Simulation summary

ordered In0.5Al0.5Sb (#115), (100) surface, AlSb-terminated, with InSb beneath, from the bulk band edges / r2SCAN+rVV10 / ionization energy 4.90 eV
insoluble anhydrite (anhydrous calcium sulfate), La_Ca center / HSE06 / transition level above valence band (+1/-1) 5.39 eV / transition level below conduction band (+1/-1) 2.70 eV / transition level above valence band (-1/-3) 6.22 eV / transition level below conduction band (-1/-3) 1.88 eV
MgGe2O5 (#2), Al_Ge center, 1b site (0, 0, 0.5) / r2SCAN with HSE06 band edges (remark: further charges may be stable) / unpaired electrons (charge 0) 1 / unpaired electrons (charge -1) 0.00
Mg3MoN4 (#31), v_N center, 4b site (0.23, 0.68, 0.6) / r2SCAN with HSE06 band edges (remark: further charges may be stable) / transition level above valence band (+2/+1) 0.86 eV / transition level below conduction band (+2/+1) 3.39 eV / transition level above valence band (+1/0) 3.08 eV / transition level below conduction band (+1/0) 1.18 eV / transition level above valence band (0/-1) 3.60 eV / transition level below conduction band (0/-1) 0.66 eV
Sc3Si (#86), (100) surface, Sc-terminated, with Si beneath / r2SCAN / tensile surface stress averaged over directions 1.0 N/m
MoRu3 (#187), (0001) surface, Ru-terminated, with Ru and Mo beneath / r2SCAN / work function 4.78 eV
Y2CrS4 (#29), (100) surface, S-terminated, with 2 S beneath, from the bulk band edges / r2SCAN / ionization energy 4.71 eV
Zn3In2Se6 (#146), Se_Zn center / DD-RSH-CAM (remark: further charges may be stable) / transition level above valence band (+2/+1) 0.30 eV / transition level below conduction band (+2/+1) 2.01 eV / transition level above valence band (+1/0) 0.61 eV / transition level below conduction band (+1/0) 1.70 eV / transition level above valence band (0/-2) 1.88 eV / transition level below conduction band (0/-2) 0.43 eV